Computed values

| Crystal | Symmetry | Theory | Density of states within about 0.2 eV of the Fermi level [states/eV per atom] | Mean Fermi velocity [10⁵ m/s] | Drude plasma energy (mean over directions) [eV] | Drude plasma energy (in the basal plane) [eV] | Drude plasma energy (along c) [eV] | Resistivity times mean free path, ρλ (mean over directions) [10⁻¹⁶ Ω m²] |
|---|---|---|---|---|---|---|---|---|
| rhombohedral TiTaC2 | R-3m | GGA-PBEsol | 0.294 | 6.818 | 6.199 | 6.149 | 6.297 | 9.377 |